When Zn4MnTe5 (space group P3m1, No. 156) is calculated with r2SCAN+rVV10 shifted to the HSE06 gap, the refractive index n (λ → ∞) is 2.66, the high-frequency dielectric constant ε_∞ is 7.09, the refractive index at 589 nm is 2.91, the long-wavelength refractive-index anisotropy is 0.022, the Δn at 589 nm is 0.030 and the photon energy at which the direct absorption coefficient reaches 1 μm⁻¹ is 2.53 eV.